Calculated properties

FrKTe₄ (#123) was studied in r2SCAN+rVV10, where its interband ε2 at 3 eV equals 0.16 and its interband ε2 at 5 eV equals 2.5. Mg₂S₈Sc₃V (#166) was studied in r2SCAN, where its number of electrons in occupied 3d states per Sc atom equals 1.6, its number of electrons in occupied 3d states per V atom equals 3.5, its VBM-referenced center of mass of the occupied V 3d partial DOS equals -1.62 eV, its number of electrons in occupied 3p states per S atom equals 5.0 and its VBM-referenced center of mass of the occupied S 3p partial DOS equals -2.55 eV. GeRhRuV (#119) was studied in r2SCAN, where its absolute value of the nuclear quadrupole coupling constant of germanium equals 5.52 MHz and its highest pure quadrupole resonance frequency of germanium equals 0.920 MHz. RbTh2(PO4)3 (C2/c) was studied in r2SCAN, where its ratio of bulk modulus to shear modulus equals 1.98, its longitudinal wave speed cL equals 5.34 km s⁻¹, its speed of sound (transverse waves) equals 2.93 km s⁻¹, its average elastic wave velocity vm equals 3.27 km s⁻¹, its Debye temperature θD equals 407 K and its theoretical minimum κL equals 1.1 W/mK. Cl₆Cs₃Cu₂Na (#164) was studied in r2SCAN+rVV10, where its absolute value of the nuclear quadrupole coupling constant of copper equals 79.8 MHz, its highest pure quadrupole resonance frequency of copper equals 39.9 MHz, its Vzz at the Cl nucleus equals 7.01 ×10²¹ V/m², its η of the EFG at Cl equals 0.31, its absolute value of the nuclear quadrupole coupling constant of chlorine equals 13.8 MHz and its highest pure quadrupole resonance frequency of chlorine equals 7.03 MHz. Within r2SCAN+rVV10, C₁₁H₇Co₂N₃O₇ (#2) is found to have a heat of formation of -0.51 eV atom⁻¹. Within r2SCAN, NiSn₃Sr₃ (#12) is found to have an electronic DOS at the Fermi energy of 0.46 per eV per atom. As₂AuPd₈ (#12) was studied in r2SCAN, where its ħω_p (intraband, unscreened) equals 3.88 eV, its lowest bare plasma energy over all polarisations equals 3.71 eV, its LSPR quality factor −ε′/ε″ (λ = 633 nm) equals 0.25, its percentage of solar radiation absorbed by an opaque slab equals 39 %, its fraction of daylight transmitted by a 10-nm-thick film equals 26 % and its width of the photon-energy range with hyperbolic dispersion equals 0.00 eV. In₃La₄Mg (#139) was studied in r2SCAN, where its shear modulus G equals 20.4 GPa, its modulus of elasticity in tension equals 53.4 GPa, its Poisson ratio equals 0.31, its density ρ equals 6.16 g cm⁻³, its bulk modulus of elasticity equals 46.6 GPa and its universal anisotropy factor AU equals 3.8. Within r2SCAN shifted to the HSE06 gap, BaN₃PuSr (#15) is found to have a long-wavelength refractive index of 2.82, a clamped-ion dielectric permittivity ε(∞) of 7.95, an index of refraction at 589 nm of 2.63, a long-wavelength birefringence of 0.671, a birefringence at a wavelength of 589 nm of 0.230 and an E_onset (direct absorption, α = 1/μm) of 1.24 eV. CoSe₂Zr₆ (#189) was studied in r2SCAN (remark: metallic, and in good metals electrons carry most of the heat), where its κe (Wiedemann–Franz, 300 K) equals 17 W/mK, its ratio of bulk modulus to shear modulus equals 1.81, its longitudinal wave speed cL equals 5.53 km s⁻¹, its speed of sound (transverse waves) equals 3.12 km s⁻¹, its average elastic wave velocity vm equals 3.47 km s⁻¹, its Debye temperature θD equals 385 K and its theoretical minimum κL equals 0.91 W/mK. Within r2SCAN, AgAlO₆Se₂ (#33) is found to have a volume per atom of 13.3 Å^3/atom. ZnZr₇ (#225) was studied in r2SCAN, where its number of electrons in occupied 4d states per Zr atom equals 3.2, its centroid of the occupied Zr 4d PDOS (EF = 0) equals -1.34 eV, its number of electrons in occupied 3d states per Zn atom equals 9.9 and its centroid of the occupied Zn 3d PDOS (EF = 0) equals -6.83 eV. Within r2SCAN, Sr2PdIn6 (P-3m1) is found to have a wavelength of the dip in R(λ) of 420 nm and a reflectivity at the bottom of the spectral dip of 52 %. Within r2SCAN+rVV10 shifted to the HSE06 gap, AlAsBr6 (C2/m) is found to have an E_onset (direct absorption, α = 1/μm) of 3.45 eV, a calculated absorption onset energy minus bandgap of 0.03 eV, an E_onset (direct absorption, α = 10/μm) of 3.65 eV, a direct absorption coefficient at 589 nm of 0.00 per μm and an ideal PCE at 0.5 μm absorber thickness (direct transitions only) of 1.5 %. Cl₆LiRbV (#149) was studied in r2SCAN+U+rVV10, where its mh* (ab plane) equals 9.5 mₑ and its hole effective mass along the c axis equals 5.3 mₑ. Within r2SCAN, Al₂MgNi₃ (#123) is found to have a width of the photon-energy range with hyperbolic dispersion of 0.00 eV and a mean interband ε″ (800–2500 nm) of 22. RhV₆W (#65) was studied in r2SCAN, where its N(EF) with SOC equals 0.79 per eV per atom and its E_coh with spin-orbit coupling equals 5.28 eV atom⁻¹. HfYZn₁₇ (#160) was studied in r2SCAN, where its interband ε2 at 3 eV equals 27 and its interband ε2 at 5 eV equals 5.9. Within r2SCAN, InPb₈Rb₅ (#166) is found to have a mh* (ab plane) of 0.14 mₑ and a hole effective mass along the c axis of 7.7 mₑ. Within HSE06, elpasolite Br₆Cs₂LaNa (#225) is found to have a calculated VBM–CBM gap of 5.51 eV. Within r2SCAN+U, Co₃F₁₁Li₄O (#1) is found to have a magnetic moment at the O site of 0.20 μB. CaO₄Se (#88) was studied in r2SCAN shifted to the HSE06 gap, where its real part of the refractive index at 589 nm with the electric field perpendicular to c equals 1.81 and its refractive index along the c axis at 589 nm equals 1.77. Within r2SCAN, Cu₅PtSc₆ (#65) is found to have a heat of formation of -0.46 eV atom⁻¹.